* tantalum-doped Zn₂SnO₄ (P₄₁₂₂) with Ta substituting on 6.25% of Sn sites (7.7×10²⁰ cm⁻³), neutral dopants in a periodic supercell, undoped r2SCAN lattice parameters, without SOC: r²SCAN (remark: the same calculation in HSE06 missed its lab check) c-axis optical effective mass of the undoped host at the same electron density in the rigid-band approximation 0.403 m₀, rigid-band optical mass m*_opt perpendicular to c of the undoped crystal at matched electron density 0.397 m₀
* ZnO (P63mc) with V on 2.78% of the Zn sites (1.2×10²¹ cm⁻³), periodic array of neutral dopants, at the undoped r2SCAN lattice, no spin-orbit coupling: LAK on r2SCAN geometries (remark: the same calculation in HSE06 missed its lab check) c-axis optical effective mass of the undoped host at the same electron density in the rigid-band approximation 0.458 m₀, rigid-band optical mass m*_opt perpendicular to c of the undoped crystal at matched electron density 0.475 m₀
* InN (P63mc) with Sn on 2.78% of the In sites (8.9×10²⁰ cm⁻³), periodic array of neutral dopants, at the undoped r2SCAN lattice, no spin-orbit coupling: TASK on r2SCAN geometries (remark: the same calculation in HSE06 missed its lab check) c-axis optical effective mass of the undoped host at the same electron density in the rigid-band approximation 0.367 m₀, rigid-band optical mass m*_opt perpendicular to c of the undoped crystal at matched electron density 0.403 m₀
* heavily Mo-doped ZnO (P6₃mc) at a doping level of 5.9×10²⁰ cm⁻³ (1.39% of Zn replaced), periodic doping, neutral charge state, lattice vectors held at pristine r2SCAN values, 3m symmetry at the dopant, SOC off: LAK on r2SCAN geometries (remark: the same calculation in HSE06 missed its lab check) c-axis optical effective mass of the undoped host at the same electron density in the rigid-band approximation 0.458 m₀, rigid-band optical mass m*_opt perpendicular to c of the undoped crystal at matched electron density 0.475 m₀